DFT-LDA run on thenardite (Na2SO4) (Fddd), vanadium replacing sulfur, doped with 25% vanadium finished: net spin magnetization integrated over the cell = 1 μB, largest local magnetic moment (spin contribution) = 0.140 μB
r2SCAN meta-GGA run on GeSi3O8 (C2), neutral O interstitial, 24-atom cell finished: calculated largest energy gap near the Fermi level = 4.732 eV, calculated energy separation between the highest filled and lowest empty states = 4.732 eV
MACE-MPA-0 (machine-learned potential) run on TiS2 (P-3m1), ultrathin sheet, number of layers: 1 (remark: doubtful: it includes the strain energy of another functional's geometry) finished: heat of formation = -1.28 eV per atom
DFT (PBE) run on hexagonal diamond (C), (10-11) face, hydrogen-terminated film, 8.7 Å thick finished: surface energy referenced to the bulk and molecular H2 = -0.951 J m-2